## NaCsTe (F-43m)
SevenNet-0 (machine-learned potential) results
elastic modulus C11: 22.28 GPa
elastic modulus C12: 9.87 GPa
elastic modulus C44: -6.47 GPa

## AgIrS2 (P-3m1)
PET-OMAD-S (machine-learned potential) results
elastic modulus C11: 176.3 GPa
elastic modulus C12: 91.40 GPa
elastic modulus C13: 78.61 GPa
elastic modulus C33: 138.6 GPa
elastic modulus C44: -0.55 GPa

## LiSnAs (P6_3mc)
PET-OMAD-S (machine-learned potential) results
remark: doubtful: it relaxed to a cell whose proportions differ from the given one's by over 8%
elastic modulus C11: 65.00 GPa
elastic modulus C12: 80.72 GPa
elastic modulus C13: 9.50 GPa
elastic modulus C33: 61.55 GPa
elastic modulus C44: 11.18 GPa

## RbLaO2 (R3m)
PET-MAD-S 1.6 (machine-learned potential) results
elastic modulus C11: 145.8 GPa
elastic modulus C12: 51.85 GPa
elastic modulus C13: 22.64 GPa
elastic modulus C33: 113.2 GPa
elastic modulus C44: -8.65 GPa